At the HSE06-D3//r²SCAN+rVV10 level, CoCp(CO)2 adsorbed on hydroxylated bixbyite In2O3(111), with 3.4 bridging OH per nm² (non-dissociative adsorption, θ = 0.56 nm⁻²) (remark: not checked against measurements; a bond of the surface opens) shows an adsorption energy (negative if bound) of -1.12 eV.

At the ωB97M-V//ωB97X-D3(BJ) level, the gas-phase ligand exchange MoO2Cl2 + SiF4 → MoO2ClF + SiClF3 (remark: not checked against measurements) shows an activation enthalpy at 298 K (from separated reactants, singlet path) of 97.4 kJ/mol.

According to HISS, C_Si with added H near the interface of SiO2 on the 4H polytype of SiC, (11-20) face (interface 1, 6.8 Å inside the 4H-SiC) (remark: one site in one model; not checked against measurements) has a binding energy (positive if bound) relative to a free H atom (charge 0 before and after) of 1.79 eV, a binding energy (positive if bound) relative to a free H atom (Fermi level at the VBM of 4H-SiC) of 3.45 eV, a binding energy (positive if bound) relative to a free H atom (Fermi level at mid-gap of 4H-SiC) of 1.79 eV and a binding energy (positive if bound) relative to a free H atom (Fermi level at the CBM of 4H-SiC) of 2.41 eV.

At the HSE06 (partly with r²SCAN force constants) + T-matrix level, a Sn-on-P substitution (SnP) in zinc blende InP (F-43m) (q = -1) (remark: not checked against measurements; the defect's scattering is probably a little low; a charged defect's resonance can depend on the cell's size) shows a lowest resonant phonon-scattering frequency (sharp or broad, from the scattering phase shifts) of 1.6 THz.

At the RPBE//rev-vdW-DF2 level, the reaction Ni(tmeda)Cl2* + AlI2* → Ni(tmeda)Cl* + AlClI2* on Al-terminated Ni2Al3(10-11) (tmeda: tetramethylethylenediamine) (remark: this method puts whole depositions too far uphill) shows a reaction energy (each species adsorbed separately) of -0.77 eV.

At the RPBE//r²SCAN+rVV10 level, the reaction Zr* + 4 F* + 3 SiI4(g) → ZrFI3(g) + 3 SiFI3(g) at the added Zr atom (originally bonded to 6 F) on β-ZrF4(100) with one added ZrF4 unit (1.54 nm² cell) (remark: r2SCAN+rVV10 missed its lab check on which materials etch) shows an overall reaction energy per atom removed of -0.59 eV.

According to HSE06 on r²SCAN geometries, a Zn atom (bonded to 4 O; 2.48 Å from the defect) at interstitial H (charge -1; as H on metal; nearest metals Zn at 1.7 Å, In at 1.9 Å, Zn at 2.5 Å, Ga at 2.9 Å and In at 3.2 Å) in amorphous In-Ga-Zn oxide (In:Ga:Zn = 5:1:3) (remark: such values missed their lab check; a learned potential made the glass; usually not the lowest form at this charge) has a quadrupole coupling C_Q of ⁶⁷Zn of -24.9 MHz.

At the BEEF-vdW on rescaled rev-vdW-DF2 geometries level, the H_Rh defect 4.0 Å below the Rh(110) surface (H sitting off-center within the vacancy, E_f of the vacancy included) (remark: the same calculation in rev-vdW-DF2 missed its lab check on pure metals) shows a substitution energy (H taken from gaseous ½ H2, Rh returned to solid Rh) of 1.65 eV and a segregation energy (from the like site 5.2 Å deep, negative if this site is favored) of -0.01 eV.

At the HSE06 level, a P-vacancy complex (VGe–PGe) in diamond-cubic Ge (Fd-3m) (at the measured lattice, charge -2, spin 1/2, about Cs symmetry, nucleus: P with 3 Ge at 2.38 Å, part of the defect, 3.62 Å from the atom with the most spin) (remark: probably depends on the cell's size; sensitive to the k-mesh) shows a net spin on the atom (in its Voronoi cell) of 0.006 electrons and a net d spin on the atom (in its PAW sphere) of 0.001 electrons.

At the harmonic transition-state theory on RPBE//rev-vdW-DF2 level, SiCl2CH3(a) → CH3(a) + SiCl2(a) on the tungsten (110) surface (remark: only an estimate, as no saddle converged; further bonds break past the saddle) shows a log10 of the forward rate constant in s⁻¹ (200 °C) of 2.7, a log10 of the forward rate constant in s⁻¹ (300 °C) of 4.6, a log10 of the forward rate constant in s⁻¹ (400 °C) of 5.8 and a log10 of the backward rate constant in s⁻¹ (300 °C, per site at unit coverages) of 6.1.

According to HSE06 on r²SCAN geometries, an O atom (bonded to 3 Ga at 1.91 to 2.00 Å) in a-InGaO (In:Ga = 1:2) (quenched structure 3, no defects) (remark: such values missed their lab check; a learned potential made the glass) has a quadrupole coupling C_Q of ¹⁷O of 5.74 MHz.

At the RPBE//r²SCAN+rVV10 level, the reaction H(g) → H(surface) on H-covered 4H-SiC(11-20) (bare starting surface, 3.7 H nm⁻²) (cell area 1.07 nm²) (remark: r2SCAN+rVV10 missed its lab check on metals) shows a mean reaction energy (from zero up to this coverage) of -3.39 eV.